[rev-vdW-DF2] Si(111), with one OH on each top Si atom, ordered monolayer of the aminosilane C12H29NSi (O-H* + R-SiMe2(NMe2) → O-SiMe2R* + HNMe2, R = octyl) (remark: not checked against measurements; a small difference, which magnifies errors): energy change per molecule added on taking the packing density from 2.23 to 2.61 per nm² (negative if energy is released) = -1.3 eV
[rev-vdW-DF2] bare Cu(100), ordered monolayer of the phosphonic acid C12H24F3O3P (R-PO(OH)2 → RPO3H* + ½ H2, R = 12,12,12-trifluorododecyl) (remark: not checked against measurements; a small difference, which magnifies errors): energy change per molecule added on taking the packing density from 3.16 to 3.94 per nm² (negative if energy is released) = -3.2 eV, energy change per molecule added on taking the packing density from 3.94 to 4.51 per nm² (negative if energy is released) = -2.7 eV
[r2SCAN+rVV10 on rev-vdW-DF2 geometries] pristine Ni(111), ordered monolayer of the phosphonic acid C11H25O4P (R-PO(OH)2 → RPO3H* + ½ H2, R = 11-hydroxyundecyl) (remark: not checked against measurements; a small difference, which magnifies errors): energy change per molecule added on taking the packing density from 3.21 to 3.85 per nm² (negative if energy is released) = -3.1 eV, energy change per molecule added on taking the packing density from 3.85 to 4.81 per nm² (negative if energy is released) = -2.7 eV
[optB88-vdW on rev-vdW-DF2 geometries] bare monoclinic ZrO2(001), ordered monolayer of the alcohol C12H26O (R-OH → RO* + H*, R = dodecyl, H* on a surface anion) (remark: not checked against measurements; the surface may rebuild to a lower form; a small difference, which magnifies errors; at one density or more, includes a rearrangement of the surface): energy change per molecule added on taking the packing density from 2.48 to 3.73 per nm² (negative if energy is released) = -3.4 eV
[r2SCAN+rVV10 on rev-vdW-DF2 geometries] bare (10-10) surface of AlN, ordered monolayer of the phosphonic acid C11H25O3P (R-PO(OH)2 → RPO3H* + H*, R = undecyl, H* on a surface anion) (remark: not checked against measurements; a small difference, which magnifies errors; at one density or more, protons moved, so the layer isn't quite the equation's product; at one density or more, the molecules pull a cation off the surface, and may etch it): energy change per molecule added on taking the packing density from 3.24 to 4.32 per nm² (negative if energy is released) = -4.2 eV
[BEEF-vdW on rev-vdW-DF2 geometries] pristine (010) surface of β-Ga2O3, ordered monolayer of the thiol C18H38S (R-SH → RS* + H*, R = octadecyl, H* on a surface anion) (remark: not checked against measurements; the uncoated surface has a lower, rebuilt form; a small difference, which magnifies errors): energy change per molecule added on taking the packing density from 2.91 to 4.37 per nm² (negative if energy is released) = -2.0 eV
[rev-vdW-DF2] bare (110) surface of RuO2, ordered monolayer of the phosphonic acid C12H27O3P (R-PO(OH)2 → RPO3H* + H*, R = dodecyl, H* on a surface anion) (remark: not checked against measurements; r2SCAN+rVV10's magnetism here may be an artefact; a small difference, which magnifies errors; at one density or more, not every molecule is bonded to the surface; at one density or more, protons moved, so the layer isn't quite the equation's product; at one density or more, without spin, though the layer may be magnetic; at one density or more, a proton has passed between the heads, so the equation gives their average form): energy change per molecule added on taking the packing density from 3.40 to 5.10 per nm² (negative if energy is released) = -2.1 eV
[optB88-vdW on rev-vdW-DF2 geometries] bare (0001)-oriented α-Al2O3 substrate, ordered monolayer of the phosphonic acid C6H2F5O3P (R-PO(OH)2 → RPO3H* + H*, R = pentafluorophenyl, H* on a surface anion) (remark: not checked against measurements; a small difference, which magnifies errors; at one density or more, protons moved, so the layer isn't quite the equation's product; at one density or more, includes a rearrangement of the surface): energy change per molecule added on taking the packing density from 2.04 to 2.56 per nm² (negative if energy is released) = -5.8 eV, energy change per molecule added on taking the packing density from 2.56 to 3.41 per nm² (negative if energy is released) = -2.6 eV
[r2SCAN+rVV10 on rev-vdW-DF2 geometries] pristine W(110), ordered monolayer of the carboxylic acid C7HF5O2 (R-COOH → RCOO* + ½ H2, R = pentafluorophenyl) (remark: not checked against measurements; a small difference, which magnifies errors; at one density or more, a carboxylate has bent over, and binds through its carbon too): energy change per molecule added on taking the packing density from 2.83 to 3.54 per nm² (negative if energy is released) = -3.3 eV, energy change per molecule added on taking the packing density from 3.54 to 4.04 per nm² (negative if energy is released) = -3.1 eV
[r2SCAN+rVV10 on rev-vdW-DF2 geometries] pristine Rh(111), ordered monolayer of the amine C4H11N (R-NH2 → RNH2*, R = butyl) (remark: not checked against measurements; a small difference, which magnifies errors): energy change per molecule added on taking the packing density from 4.02 to 4.60 per nm² (negative if energy is released) = -0.6 eV, energy change per molecule added on taking the packing density from 4.60 to 5.36 per nm² (negative if energy is released) = -1.0 eV
[rev-vdW-DF2] pristine Co(0001), ordered monolayer of the phosphonic acid C12H24F3O3P (R-PO(OH)2 → RPO3H* + ½ H2, R = 12,12,12-trifluorododecyl) (remark: not checked against measurements; a small difference, which magnifies errors): energy change per molecule added on taking the packing density from 3.17 to 3.81 per nm² (negative if energy is released) = -2.7 eV, energy change per molecule added on taking the packing density from 3.81 to 4.76 per nm² (negative if energy is released) = -2.6 eV
[optB88-vdW on rev-vdW-DF2 geometries] clean wurtzite ZnO(10-10) slab, ordered monolayer of the thiol C11H24OS (R-SH → RS* + H*, R = 11-hydroxyundecyl, H* on a surface anion) (remark: not checked against measurements; a small difference, which magnifies errors): energy change per molecule added on taking the packing density from 2.98 to 3.98 per nm² (negative if energy is released) = -3.1 eV, energy change per molecule added on taking the packing density from 3.98 to 4.47 per nm² (negative if energy is released) = -2.7 eV
[optB88-vdW on rev-vdW-DF2 geometries] bare Pt(111), ordered monolayer of the phosphonic acid C2H7O3P (R-PO(OH)2 → RPO3H* + ½ H2, R = ethyl) (remark: not checked against measurements; a small difference, which magnifies errors; at one density or more, includes a rearrangement of the surface): energy change per molecule added on taking the packing density from 4.28 to 5.00 per nm² (negative if energy is released) = -1.2 eV
[r2SCAN+rVV10 on rev-vdW-DF2 geometries] bare Au(111), ordered monolayer of the thiol C11H24OS (R-SH → RS* + ½ H2, R = 11-hydroxyundecyl) (remark: not checked against measurements; without the metal adatoms that real thiolates bind; without the herringbone reconstruction; a small difference, which magnifies errors): energy change per molecule added on taking the packing density from 3.92 to 4.58 per nm² (negative if energy is released) = -1.7 eV, energy change per molecule added on taking the packing density from 4.58 to 5.49 per nm² (negative if energy is released) = -1.1 eV
[r2SCAN+rVV10 on rev-vdW-DF2 geometries] bare NiAl(110), ordered monolayer of the sulfonic acid C18H38O3S (R-SO3H → RSO3* + ½ H2, R = octadecyl) (remark: not checked against measurements; a small difference, which magnifies errors): energy change per molecule added on taking the packing density from 3.46 to 4.33 per nm² (negative if energy is released) = -3.2 eV
[optB88-vdW on rev-vdW-DF2 geometries] bare GaN(10-10), ordered monolayer of the carboxylic acid C7H6O2 (R-COOH → RCOO* + H*, R = phenyl, H* on a surface anion) (remark: not checked against measurements; a small difference, which magnifies errors): energy change per molecule added on taking the packing density from 2.43 to 3.04 per nm² (negative if energy is released) = -4.2 eV, energy change per molecule added on taking the packing density from 3.04 to 4.06 per nm² (negative if energy is released) = -2.8 eV